Computed values

Experiment gives bulk CaTiO3 (orthorhombic perovskite, Pnma) a smallest direct gap of 3.5 eV (Gamma-Gamma, approximate). With GGA-PBEsol, we obtain for the (001) surface of orthorhombic CaTiO3 in Pnma (8.0 Å film) a computed smallest direct gap of 2.246 eV.
Calculations on a slab cut parallel to the (110) plane of HfPd₂Sn (roughly 9 Å in thickness, outermost Hf sites occupied by Mg) with GGA-PBEsol yield a mean NN distance of 2.730 Å, a vertical distance between the top and bottom atoms of 7.100 Å and a nearest-neighbour separation between a substitutional atom and the host film of 2.857 Å.
Calculations on In3Ga2Te5 in C2/m with GGA-PBEsol yield a formation energy per atom of -0.25 eV per atom.
Calculations on the neutral point defect V_Ag in MgPd₂Ag in P4/mmm (simulation box of 32 atoms) with GGA-PBEsol yield a N(E) within ~0.4 eV of EF of 0.387 states/eV per atom.
Calculations on V₂IrC in P6₃/mmc with r²SCAN yield a formation energy per atom of -0.65 eV per atom.
Calculations on the (11-20) surface of Hf₂Ni₄ZnGa in P-3m1 (film 10.1 angstroms in thickness) with GGA-PBEsol yield a surface energy γ of 2.13 J/m².
With GGA-PBEsol, we obtain for Ag substituting for Ir (site 1 of 3) in Ir5Al in Cmmm (1 in 30) an energy of substitution of 1.15 eV.
Calculations on W substituting for Zr in Zr2GaSb3 in P-4m2 (1 in 8) with vdW-DF3-opt2 yield a N(E) within ~0.4 eV of EF of 0.369 states/eV per atom.